At the hybrid DFT (HSE06) level, O-site N next to an O monovacancy in theta-Al<sub>2</sub>O<sub>3</sub> (charge 0, spin 1/2, on the O site with 3 Al at a mean 1.83 Å and the O site with 4 Al at a mean 1.93 Å, about Cs symmetry, nucleus: Al with 3 O at 1.75 to 1.78 Å, with the most spin) (remark: this charge is never the stable one) shows an e²qQ/h of ²⁷Al of 6.97 MHz, an asymmetry parameter η of 0.68, an atomic spin population (Voronoi partitioning) of 0.479 electrons, a s-orbital spin population in the atom's PAW sphere of 0.065 electrons, a p-orbital spin population in the atom's PAW sphere of 0.079 electrons and a d contribution to the site's PAW-sphere spin magnetisation of 0.011 electrons.

At the hybrid DFT (HSE06) level, Al-site Hg in AlN (charge 0, spin 1/2, about C3v symmetry, nucleus: Al with 4 N at 1.87 to 1.89 Å, 1.89 Å from the atom with the most spin, mean of 3 alike) shows an e²qQ/h of ²⁷Al of 4.70 MHz, an asymmetry parameter η of 0.07, an atomic spin population (Voronoi partitioning) of -0.002 electrons, a s-orbital spin population in the atom's PAW sphere of -0.002 electrons, a p-orbital spin population in the atom's PAW sphere of -0.004 electrons and a d contribution to the site's PAW-sphere spin magnetisation of 0.003 electrons.